DFT results

According to ωB97X-D3(BJ), the protolytic elimination of HCl from ReCl5 + N2H4 to form Re(NH2NH)Cl4 in the gas phase has a newly formed Re–N bond distance in product 1 of 1.85 angstrom, a Mayer bond order of the new Re-N bond in the first product of 1.52, a Hirshfeld stockholder charge on the first product's rhenium atom of 0.47 e, a newly formed H–Cl bond distance in product 2 of 1.28 angstrom and a Mayer bond order of the new H-Cl bond in the second product of 0.99.
At the DD-PBE0 on HSE06 geometries level, a Ni substitutional on Y in bixbyite Y2O3 (charge 0, spin 1/2, on the Y site with 6 O at a mean 2.28 Å, about Ci symmetry, nucleus: Y with 6 O at 2.20 to 2.35 Å, 4.0 Å from the atom with the most spin, mean of 2 alike) (remark: hardly checked against measurements for such a metal; the isotropic part lacks core polarization) shows a ⁸⁹Y isotropic hyperfine coupling constant of -0.92 MHz and a ⁸⁹Y dipolar hyperfine coupling constant T (A∥ = A_iso + 2T) of -0.24 MHz.
According to r2SCAN+rVV10, a slab model of the orthorhombic Pbcn ZrO2 (111) surface (free-standing, 3 cation layers) (clean slab, indexed to a 5.0 × 5.6 × 5.2 Å bulk cell) (remark: not checked against measurements; the Pbcn crystal isn't quite a minimum; it may have no barrier to the lower form; only metastable) has an interlayer spacing between cation layers 1 and 2 (numbered from the surface with the higher vacuum level) of 3.045 angstrom and an interlayer spacing between cation layers 2 and 3 (numbered from the surface with the higher vacuum level) of 3.224 angstrom.
According to r2SCAN+rVV10//rev-vdW-DF2, CHNH2* on Al-terminated D0₂₃ (tI16) ZrAl3(110) (remark: the same calculation in rev-vdW-DF2 missed its lab check) has a ΔEf (vs. CH4(g), NH3(g), H2(g)) of 1.36 eV.
According to TASK on r2SCAN geometries, MgZnO2 (Pmc21) with Ta replacing 6.25% of the Mg atoms, i.e. 1.3×10²¹ Ta atoms per cm³ (ordered alloy, periodic array of neutral dopants, at the undoped r2SCAN lattice, site symmetry 1, no spin-orbit coupling) (remark: the same calculation in HSE06 missed its lab check; another form is close in energy, and other methods may prefer it) has a theoretical change in the gap between the host-like VBM and CBM on doping of 0.284 eV.
According to HSE06, the Hf–P complex (Hf_Ge–P_Ge) in alpha-quartz GeO2 (lowest formation energy configuration for each q) (remark: not checked against measurements) has a relaxation volume for q = +1, EF at the VBM of 8.7 Å3, a ΔV_rel (q = +1, EF = EC) of 17.7 Å3, a dE_f/dε_∥ ((001) biaxial strain, tension positive, charge state +1, EF = E_VBM) of -28 meV/%, a minimum ∂E_form/∂ε over orientations, uniaxial tension along [100] with lateral relaxation, charge state +1, Fermi level at Ev of -38 meV/% and a maximum strain derivative of the defect formation energy over orientations, uniaxial tension along [100], charge state +1, Fermi level at the VBM of 37 meV/%.
At the LAK on r2SCAN geometries level, an O atom (bonded to 3 Ga; 3.77 Å from the defect) at an O vacancy holding one H (charge +1; as H on metal; the missing O was bonded to 3 Ga; nearest metals Ga at 1.9 Å, Ga at 2.2 Å, Ga at 2.5 Å, Ga at 3.4 Å and Ga at 3.4 Å) in amorphous In-Ga oxide (In:Ga = 1:5) (remark: such values missed their lab check; a learned potential made the glass; includes a lasting rearrangement of the glass) shows a ¹⁷O C_Q of 4.98 MHz.
At the r2SCAN+rVV10 level, Hf0.5Zr0.5O2 in the polar orthorhombic Pca2_1 phase (Hf16Zr16O64 SQS (one configuration), (101) film strained biaxially by +1%, collective polarization reversal, anions crossing the cation planes, Pbcm-mediated) shows an anion switching displacement relative to the cations (mean) of 0.710 angstrom and a path-averaged effective charge of an anion of -2.04 e.
At the r2SCAN+rVV10 level, wurtzite Zn0.67Mg0.33O:In with 4.17% cation-site substitution and 2.08% of cation sites vacant for charge compensation (σ = 0, single SQS configuration, Zn29Mg16In2O48) (remark: the same calculation in HSE06 missed its lab check) shows a theoretical band gap (counting any defect levels) of 1.67 eV.
According to finite-field PBEsol, those unreacted O-H bonds that were held in place (1 per cell) around the step O-H* + HfCl4 → O-HfCl3* + HCl on Si(111) slab bearing a single chemisorbed OH on every top-layer atom (in-plane cell area of 1.2 nm²) (remark: not checked against measurements; an idealized termination; the product may have lower forms; each bond is taken as a local mode) has a ΣI_IR of their stretches (after the step, E ∥ surface normal) of 9 km/mol.
At the rev-vdW-DF2 level, sulfur interstitial in the subsurface region of IrSi(011) (Si-terminated) (axes b < a < c, 1.3 S atoms/nm², most stable site 2.15 to 4.3 Å deep) (remark: a whole plane shifted sideways, so it may depend on the slab's size) shows a maximum host-atom displacement Δr_max of 1.05 angstrom and a lattice distortion energy of the host of 3.07 eV.
According to HSE06 (partly with r2SCAN force constants) + T-matrix and Boltzmann transport, a N interstitial defect in beta-Ga2O3 (C2/m, monoclinic) (charge state 0, 1 unpaired electron, defect density 1e20 cm⁻³, isotropic average) (remark: the same calculation in r2SCAN missed its lab check; leaves out scattering by the defect's spin or reorientation; probably a little high, from the phonon mesh) has a reduction in lattice thermal conductivity at 300 K of 10 % and an excess thermal resistivity at 300 K of 7.1 m K/kW.
According to r2SCAN+rVV10, one He atom in amorphous phase of Ta3N5 (at one cell's bottleneck, in a ring of 5 Ta and 5 N atoms, centred 1.65 Å from the nearest atom of the undisturbed glass, closest contact He to Ta 2.02 Å, at the transition state) (remark: a learned potential made the glass; bonds of the glass change) has a maximum guest harmonic frequency in the frozen-host approximation of 800 cm-1 and a 2nd highest harmonic frequency of the guest (host atoms fixed) of 720 cm-1.
According to transition-state theory with Eckart tunneling on ωB97M-V//ωB97X-D3(BJ), the metathesis reaction PtF6 + Ga(CH3)3 → Pt(CH3)F5 + Ga(CH3)2F in the gas phase (remark: not checked against measurements; in ωB97M-V at 300 °C it's limited by collisions, so only an upper bound; a far lower saddle may exist; overstated, as the saddle lies below the reactants; strong spin-orbit coupling is left out) has a log10(k∞/k_coll) at 100 °C of 0.0, a log10(k∞/k_coll) at 200 °C of 0.0, a log10(k∞/k_coll) at 300 °C of 0.0 and a log10(k∞/k_coll) at 400 °C of 0.0.
According to r2SCAN, interstitial Co in amorphous Sc2O3 (q = -1, EF = Eg/2 above the VBM, average of the lowest-energy sites of all cells) (remark: not checked against measurements; a learned potential made the glass) has an incorporation energy with respect to bulk Co of 3.89 eV and a solution energy relative to a free cobalt atom of -0.74 eV.
At the r2SCAN+rVV10 level, a (110) superlattice of rock-salt MgO and ZnO (3 and 1 cation planes in turn, stress-free, space group Pmmm) (remark: not checked against measurements) shows an effective CN of Zn atoms of 6, a maximum displacement d_max of Zn from its ideal site of 0.00 angstrom and a maximum displacement d_max of O from its ideal site of 0.04 angstrom.